Crystal  Space group  Case  Theory  Surface energy [J/m2]
Sc4N  C2/c, No. 15  (0 2 1) surface plane  r2SCAN  1.42